Computed values

* alpha-Al2O3, H–Hf defect pair (H_i–Hf_Al), charge -2, atom: O with 2 Al at 1.75 to 1.79 Å and 1 Hf at 2.10 Å, 2.1 Å from the defect: r2SCAN ΔSCF (remark: such values missed their lab check) O 1s core-level shift (CLS) referenced to the ideal bulk crystal -2.01 eV, initial-state contribution to the O 1s core-level shift relative to the perfect crystal -1.73 eV, ΔE_B(O 1s) due to final-state effects (vs. the pristine host) -0.28 eV
* amorphous In-Ga oxide (In:Ga = 1:2), O atom (neighbours Ga at 1.85 Å (which has 5 O), Ga at 1.94 Å (5 O), In at 2.14 Å (6 O)), defect-free, quenched sample 3, 1 eV broadening, energy scale calibrated to ZnO's measured peak: r2SCAN with half a core hole (remark: such values missed their lab check; a learned potential made the glass) O K-edge XANES onset energy at σ = 0.25 Mb 532.10 eV, O K-edge XAS centroid (528–548 eV) 539.16 eV, O K-edge XANES peak energy (peak 1 of 3) 534.3 eV, E_peak (O K-edge XAS, 2nd of 3 peaks) 540.3 eV, O K-edge XANES peak position (peak 3 of 3) 543.4 eV